DFT results

compound  space group  case  method  result  expt.
MnCo2NiB2  Cm  -  PET-OMat-S (machine-learned potential)  mean atomic volume 8.9 Å^3/atom  -
ordered Mg0.25Zn0.75O  #156  uniaxial strain ε = +4.5% along [0001]  LDA  energy relative to the unstrained structure 10.84 meV/atom; tension-positive uniaxial stress 7.117 GPa  -
Sc2In3GaN6  #99  -  PBE  cell length a 3.249 angstrom; lattice parameter c 13.76 angstrom; ρ 6.724 g/cc; average nearest-neighbor distance 2.214 angstrom  -
tetragonal Nb5Ge3  -  (001) biaxial strain, ε = +2%  PBE  theoretical band-gap energy 0.00 eV  unstrained Nb5Ge3 (I4/mcm): band gap 0 eV (a metal, no gap)